Simulation summary

With ωB97M-V/SMD//B3LYP-D4 with 12 explicit outer waters plus a DLPNO-CCSD(T) correction found without them, we obtain for the reaction [SiO2(OH)2]²⁻ + C6H6O2 ⇌ [SiO(C6H4O2)(OH)2]²⁻ + H2O in aqueous solution (ligand, in any protonation state: catecholate) (remark: not checked against measurements, and ωB97M-V/SMD's mean absolute error on binding constants is 1.8 log units) a log Keq at 25 °C of 1.6. Calculations on the aqueous-phase conversion of [Ge(OH)6]²⁻ to [Ge(C4H3O6)(OH)3]²⁻ with uptake of one C4H6O6 and release of 3 H2O (ligand, in any protonation state: L-tartrate) with ωB97M-V/C-PCM//B3LYP-D4 with no outer waters (remark: not checked against measurements, and ωB97M-V/SMD's mean absolute error on binding constants is 8.1 log units) yield a log Keq at 25 °C of 33.6. With LC-ωPBE-D3(BJ)/SMD//B3LYP-D4 with no outer waters, we obtain for the aqueous equilibrium [MoO(OH)3(H2O)] + NH2OH ⇌ [MoO(NH2OH)(OH)3] + H2O (ligand, in any protonation state: hydroxylamine) (remark: not checked against measurements, and ωB97M-V/SMD's mean absolute error on binding constants is 8.1 log units) a log Keq at 25 °C of 6.8. With r2SCAN-D4/SMD//B3LYP-D4 with no outer waters, we obtain for the aqueous-phase conversion of [TiO(OH)4]²⁻ to [TiO(C2O4)(OH)2]²⁻ with uptake of one C2H2O4 and release of 2 H2O (ligand, in any protonation state: oxalate) (remark: not checked against measurements, and ωB97M-V/SMD's mean absolute error on binding constants is 8.1 log units) a log Keq at 25 °C of 27.5. Calculations on the aqueous-phase ligand exchange between [VO(OH)3] and C6H6O2 yielding [VO(C6H5O2)(OH)2] + H2O (ligand, in any protonation state: catecholate) with ωB97M-V/SMD//B3LYP-D4 with no outer waters (remark: not checked against measurements, and ωB97M-V/SMD's mean absolute error on binding constants is 8.1 log units) yield a log Keq at 25 °C of -1.9 and a standard Gibbs free energy of reaction at 25 °C of 10.9 kJ mol⁻¹. Calculations on [SbF(OH)5]⁻ + HF = [SbF2(OH)4]⁻ + H2O (aqueous) with r2SCAN-D4/SMD//B3LYP-D4 with no outer waters (remark: not checked against measurements, and ωB97M-V/SMD's mean absolute error on binding constants is 8.1 log units) yield a log Keq at 25 °C of 8.1. Calculations on the reaction [WO2F2(OH)2]²⁻ + HF ⇌ [WO2F3(OH)]²⁻ + H2O in aqueous solution with r2SCAN-D4/SMD//B3LYP-D4 with no outer waters (remark: not checked against measurements, and ωB97M-V/SMD's mean absolute error on binding constants is 8.1 log units) yield a log Keq at 25 °C of 9.3. With ωB97M-V/SMD//B3LYP-D4 with no outer waters, we obtain for the reaction [VO2(H2O)4]⁺ + C3H4O4 ⇌ [VO2(C3H4O4)(H2O)3]⁺ + H2O in aqueous solution (ligand, in any protonation state: malonate) (remark: not checked against measurements, and ωB97M-V/SMD's mean absolute error on binding constants is 8.1 log units) a log Keq at 25 °C of -1.2 and a standard Gibbs free energy of reaction at 25 °C of 6.7 kJ mol⁻¹. With ωB97M-V/SMD//B3LYP-D4 with 12 explicit outer waters plus a DLPNO-CCSD(T) correction found without them, we obtain for the aqueous equilibrium [SbCl(OH)2] + Cl⁻ + H⁺ ⇌ [SbCl2(OH)(H2O)] (remark: not checked against measurements, and ωB97M-V/SMD's mean absolute error on binding constants is 1.8 log units) a log Keq at 25 °C of 1.8. Calculations on the aqueous equilibrium [Hf(OH)4(H2O)2] + H3PO4 ⇌ [Hf(HPO4)(OH)2(H2O)3] + H2O (ligand, in any protonation state: phosphate) with r2SCAN-D4/SMD//B3LYP-D4 with 12 explicit outer waters (remark: not checked against measurements, and ωB97M-V/SMD's mean absolute error on binding constants is 1.8 log units) yield a log Keq at 25 °C of 7.0. With r2SCAN-D4/SMD//B3LYP-D4 with no outer waters and a literature proton hydration energy, we obtain for the aqueous-phase conversion of [HfCl2(OH)2(H2O)2] to [HfCl3(OH)(H2O)2] with uptake of Cl⁻ and H⁺ and release of H2O (remark: not checked against measurements, and ωB97M-V/SMD's mean absolute error on binding constants is 8.1 log units) a log Keq at 25 °C of 5.7. Calculations on the ligand exchange reaction [Pt(OH)6]²⁻ + Cl⁻ + H⁺ → [PtCl(OH)5]²⁻ + H2O in water with ωB97M-V/C-PCM//B3LYP-D4 with no outer waters and a literature proton hydration energy (remark: not checked against measurements, and ωB97M-V/SMD's mean absolute error on binding constants is 8.1 log units) yield a log Keq at 25 °C of 13.1. Calculations on the aqueous equilibrium [VO2(H2O)4]⁺ + C6H6O2 ⇌ [VO(C6H5O2)(OH)(H2O)2]⁺ + 2 H2O (ligand, in any protonation state: catecholate) with DLPNO-CCSD(T)/CBS//B3LYP-D4 plus ωB97M-V/SMD solvation with no outer waters (remark: not checked against measurements, and ωB97M-V/SMD's mean absolute error on binding constants is 8.1 log units) yield a log Keq at 25 °C of -4.5. Calculations on [VO(O2)(OH)2]⁻ + H2O2 = [VO(O2)2(H2O)]⁻ + H2O (aqueous) (ligand, in any protonation state: peroxide) with DLPNO-CCSD(T)/CBS//B3LYP-D4 plus ωB97M-V/SMD solvation with no outer waters (remark: not checked against measurements, and ωB97M-V/SMD's mean absolute error on binding constants is 8.1 log units; a large T1 diagnostic) yield a log Keq at 25 °C of 7.2. Calculations on the aqueous equilibrium [TiO(H2O)5]²⁺ + C2H2O4 ⇌ [TiO(C2H2O4)(H2O)4]²⁺ + H2O (ligand, in any protonation state: oxalate) with r2SCAN-D4/SMD//B3LYP-D4 with no outer waters (remark: not checked against measurements, and ωB97M-V/SMD's mean absolute error on binding constants is 8.1 log units) yield a log Keq at 25 °C of -4.0. Calculations on the aqueous equilibrium [TaO(OH)3(H2O)2] + NO3⁻ + H⁺ ⇌ [Ta(NO3)(OH)4(H2O)] + H2O (ligand, in any protonation state: nitrate) with r2SCAN-D4/SMD//B3LYP-D4 with 12 explicit outer waters (remark: not checked against measurements, and ωB97M-V/SMD's mean absolute error on binding constants is 1.8 log units) yield a log Keq at 25 °C of 2.6. With ωB97M-V/SMD//B3LYP-D4 with 12 explicit outer waters plus a DLPNO-CCSD(T) correction found without them, we obtain for the conversion of [GeF(OH)3(H2O)] to [GeF2(OH)2(H2O)2] by uptake of one HF molecule in water (remark: not checked against measurements, and ωB97M-V/SMD's mean absolute error on binding constants is 1.8 log units) a log Keq at 25 °C of -1.9. With DLPNO-CCSD(T)/CBS//B3LYP-D4 plus ωB97M-V/SMD solvation with no outer waters, we obtain for the reaction [Ti(OH)4(H2O)2] + C3H7NO2 ⇌ [Ti(C3H6NO2)(OH)3(H2O)] + 2 H2O in aqueous solution (ligand, in any protonation state: β-alaninate) (remark: not checked against measurements, and ωB97M-V/SMD's mean absolute error on binding constants is 8.1 log units) a log Keq at 25 °C of 6.7. Calculations on the aqueous equilibrium [VO(OH)3] + Cl⁻ + H2O + H⁺ ⇌ [VO2Cl(H2O)3] with PBE0-D3(BJ)/SMD//B3LYP-D4 with no outer waters and a literature proton hydration energy (remark: not checked against measurements, and ωB97M-V/SMD's mean absolute error on binding constants is 8.1 log units) yield a log Keq at 25 °C of -0.8. With ωB97M-V/SMD//B3LYP-D4 with 12 explicit outer waters plus a DLPNO-CCSD(T) correction found without them, we obtain for the aqueous equilibrium [Sn(HO2)2(OH)4]²⁻ + H2O2 ⇌ [Sn(HO2)3(OH)3]²⁻ + H2O (ligand, in any protonation state: peroxide) (remark: not checked against measurements, and ωB97M-V/SMD's mean absolute error on binding constants is 1.8 log units) a log Keq at 25 °C of 2.2. With ωB97M-V/SMD//B3LYP-D4 with 12 explicit outer waters plus a DLPNO-CCSD(T) correction found without them, we obtain for the reaction [SiF4(OH)2]²⁻ + HF ⇌ [SiF5(OH)]²⁻ + H2O in aqueous solution (remark: not checked against measurements, and ωB97M-V/SMD's mean absolute error on binding constants is 1.8 log units) a log Keq at 25 °C of 9.4. Calculations on the reaction [WO2(OH)2(H2O)2] + C2H5NO2 ⇌ [WO2(C2H4NO2)(OH)(H2O)] + 2 H2O in aqueous solution (ligand, in any protonation state: acetohydroxamate) with LC-ωPBE-D3(BJ)/SMD//B3LYP-D4 with no outer waters (remark: not checked against measurements, and ωB97M-V/SMD's mean absolute error on binding constants is 8.1 log units) yield a log Keq at 25 °C of 8.3. Calculations on the aqueous equilibrium [WO2F2(OH)(H2O)]⁻ + HF ⇌ [WO2F3(H2O)]⁻ + H2O with ωB97M-V/SMD//B3LYP-D4 with no outer waters (remark: not checked against measurements, and ωB97M-V/SMD's mean absolute error on binding constants is 8.1 log units) yield a log Keq at 25 °C of 6.6 and a standard Gibbs free energy of reaction at 25 °C of -37.9 kJ mol⁻¹. With r2SCAN-D4/SMD//B3LYP-D4 with no outer waters, we obtain for the reaction [MoO4]²⁻ + C2H6O2 ⇌ [MoO3(C2H4O2)]²⁻ + H2O in aqueous solution (ligand, in any protonation state: ethylene glycol) (remark: not checked against measurements, and ωB97M-V/SMD's mean absolute error on binding constants is 8.1 log units) a log Keq at 25 °C of -5.6. With PBE0-D3(BJ)/SMD//B3LYP-D4 with 12 explicit outer waters, we obtain for the aqueous equilibrium [B(OH)4]⁻ + C3H4O4 ⇌ [B(C3H2O4)(OH)2]⁻ + 2 H2O (ligand, in any protonation state: malonate) (remark: not checked against measurements, and ωB97M-V/SMD's mean absolute error on binding constants is 1.8 log units) a log Keq at 25 °C of 7.2. With DLPNO-CCSD(T)/CBS//B3LYP-D4 plus ωB97M-V/SMD solvation with no outer waters, we obtain for the aqueous equilibrium [MoO3(C2H3O2)]⁻ + C2H4O2 ⇌ [MoO3(C2H3O2)(C2H4O2)]⁻ (ligand, in any protonation state: acetate) (remark: not checked against measurements, and ωB97M-V/SMD's mean absolute error on binding constants is 8.1 log units) a log Keq at 25 °C of -1.0. With r2SCAN-D4/SMD//B3LYP-D4 with 12 explicit outer waters, we obtain for the complexation reaction [MoO4]²⁻ + C2H5NO2 = [MoO3(C2H4NO2)(OH)]²⁻ in water (ligand, in any protonation state: glycinate) (remark: not checked against measurements, and ωB97M-V/SMD's mean absolute error on binding constants is 1.8 log units) a log Keq at 25 °C of -8.8. With ωB97M-V/C-PCM//B3LYP-D4 with no outer waters, we obtain for [VO2(OH)2]⁻ + C2H5NO2 = [VO2(C2H4NO2)(OH)]⁻ + H2O (aqueous) (ligand, in any protonation state: glycinate) (remark: not checked against measurements, and ωB97M-V/SMD's mean absolute error on binding constants is 8.1 log units) a log Keq at 25 °C of 2.7. With ωB97M-V/C-PCM//B3LYP-D4 with no outer waters, we obtain for the aqueous-phase ligand exchange between [Hf(HO2)(OH)3(H2O)2] and H2O2 yielding [Hf(HO2)2(OH)2(H2O)2] + H2O (ligand, in any protonation state: peroxide) (remark: not checked against measurements, and ωB97M-V/SMD's mean absolute error on binding constants is 8.1 log units) a log Keq at 25 °C of -1.7. Calculations on the aqueous equilibrium [TiCl(OH)3(H2O)2] + Cl⁻ + H⁺ ⇌ [TiOCl2(H2O)3] + H2O with ωB97M-V/SMD//B3LYP-D4 with 12 explicit outer waters (remark: not checked against measurements, and ωB97M-V/SMD's mean absolute error on binding constants is 1.8 log units) yield a log Keq at 25 °C of 2.5 and a standard Gibbs free energy of reaction at 25 °C of -14.5 kJ mol⁻¹. With ωB97M-V/SMD//B3LYP-D4 with 12 explicit outer waters, we obtain for [SiO(OH)3]⁻ + C4H6O6 = [Si(C4H4O6)(OH)3]⁻ + H2O (aqueous) (ligand, in any protonation state: L-tartrate) (remark: not checked against measurements, and ωB97M-V/SMD's mean absolute error on binding constants is 1.8 log units) a log Keq at 25 °C of 5.8 and a standard Gibbs free energy of reaction at 25 °C of -33.2 kJ mol⁻¹. Calculations on the reaction [TiO(OH)4]²⁻ + HF ⇌ [TiOF(OH)3]²⁻ + H2O in aqueous solution with ωB97M-V/C-PCM//B3LYP-D4 with no outer waters (remark: not checked against measurements, and ωB97M-V/SMD's mean absolute error on binding constants is 8.1 log units) yield a log Keq at 25 °C of 14.3.